Calculated properties

Crystal, Space group, Case, Theory, Result
LaGeN₂F, Cmcm, uniaxial [100] strain of -1.6%, HSE06, d_max from F to its first coordination shell 3.189 Å; mean lateral strain ε_lat 0.281 %
Ca₂PF, Pmmn, -, HSE06, d_max from F to its first coordination shell 2.447 Å